O vacancy near the interface between amorphous SiO2 and monolayer MoS2, SiO2 on top, d = 6.5 Å from interface 2 into a-SiO2, local coordination 2 × Si by HISS (remark: one site in one model; shallow levels aren't counted) -> most stable charge state from VBM to CBM of ML MoS2 0.00 e